{"formula": "the gas-phase silylation MoH2Cp2 + SiH4 → MoH2(SiH3)Cp + CpH", "xc": "ωB97M-V//ωB97X-D3(BJ)", "remark": "not checked against measurements; the saddle lies below the separated products", "enthalpy of activation at 298 K (triplet pathway, from separated reactants) [kJ/mol]": 230.0}